{"formula": "aluminum nitride", "case": "pair made of a vacancy on the N sublattice and a Li dopant on an Al site, charge -2, spin 1/2, about Cs symmetry, nucleus: N with 3 Al at 1.83 Å and 1 Li at 2.02 Å, 4.87 Å from the atom with the most spin", "xc": "HSE06 hybrid DFT", "¹⁴N HFC principal value Aii (lowest in magnitude) [MHz]": 3.13, "¹⁴N principal hyperfine coupling constant (middle by magnitude) [MHz]": 3.18, "largest-magnitude principal value of the ¹⁴N hyperfine tensor [MHz]": 4.06, "core-polarization correction to the ¹⁴N Fermi-contact hyperfine coupling [MHz]": -0.16}
{"formula": "β-silicon nitride", "sg": "P63/m", "case": "pair made of a Si-on-N antisite defect and a Si-on-N antisite defect, charge -1, spin 1/2, on the N site with 3 Si at a mean 1.73 Å and the N site with 3 Si at a mean 1.73 Å, about C1 symmetry, nucleus: N with 3 Si at 1.69 to 1.77 Å, 1.77 Å from the atom with the most spin", "xc": "HSE06 hybrid DFT", "remark": "this charge is never the stable one", "¹⁴N HFC principal value Aii (lowest in magnitude) [MHz]": 33.0, "¹⁴N principal hyperfine coupling constant (middle by magnitude) [MHz]": 33.6, "largest-magnitude principal value of the ¹⁴N hyperfine tensor [MHz]": 49.6, "core-polarization correction to the ¹⁴N Fermi-contact hyperfine coupling [MHz]": -4.57}
{"formula": "boron nitride", "sg": "F-43m", "case": "N-on-B antisite defect, charge -1, spin 1/2, about Cs symmetry, nucleus: N with 3 B at 1.48 to 1.51 Å, with the most spin", "xc": "HSE06 hybrid DFT", "¹⁴N HFC principal value Aii (lowest in magnitude) [MHz]": 46.9, "¹⁴N principal hyperfine coupling constant (middle by magnitude) [MHz]": 47.2, "largest-magnitude principal value of the ¹⁴N hyperfine tensor [MHz]": 119, "core-polarization correction to the ¹⁴N Fermi-contact hyperfine coupling [MHz]": -23.3}
{"formula": "gallium(III) nitride", "case": "Mo dopant on a Ga site, charge +2, spin 1/2, about Cs symmetry, nucleus: N with 1 Mo at 1.91 Å and 3 Ga at 2.01 to 2.05 Å, 1.91 Å from the atom with the most spin, mean of 2 alike", "xc": "HSE06 hybrid DFT", "¹⁴N HFC principal value Aii (lowest in magnitude) [MHz]": 1.72, "¹⁴N principal hyperfine coupling constant (middle by magnitude) [MHz]": -4.41, "largest-magnitude principal value of the ¹⁴N hyperfine tensor [MHz]": -5.15, "core-polarization correction to the ¹⁴N Fermi-contact hyperfine coupling [MHz]": -0.53}
{"formula": "anatase TiO2", "sg": "I41/amd", "case": "N on O's site next to Y on Ti's site, charge +1, spin 1/2, about Cs symmetry, nucleus: N with 1 O at 1.34 Å, 2 Ti at 1.98 to 2.13 Å and 1 Y at 2.42 Å, part of the defect and with the most spin", "xc": "HSE06 hybrid DFT", "¹⁴N HFC principal value Aii (lowest in magnitude) [MHz]": -7.97, "¹⁴N principal hyperfine coupling constant (middle by magnitude) [MHz]": -11.7, "largest-magnitude principal value of the ¹⁴N hyperfine tensor [MHz]": 96.0, "core-polarization correction to the ¹⁴N Fermi-contact hyperfine coupling [MHz]": -35.9}
{"formula": "hexagonal La2O3", "sg": "P-3m1", "case": "Ge on La's site next to N on O's site, charge +1, spin 1/2, on the O site with 4 La at a mean 2.39 Å, about C1 symmetry, nucleus: N with 1 Ge at 1.83 Å and 4 La at 2.61 to 3.26 Å, part of the defect and with the most spin", "xc": "HSE06 hybrid DFT", "remark": "this charge is never the stable one", "¹⁴N HFC principal value Aii (lowest in magnitude) [MHz]": -12.1, "¹⁴N principal hyperfine coupling constant (middle by magnitude) [MHz]": -13.4, "largest-magnitude principal value of the ¹⁴N hyperfine tensor [MHz]": 96.5, "core-polarization correction to the ¹⁴N Fermi-contact hyperfine coupling [MHz]": -37.6}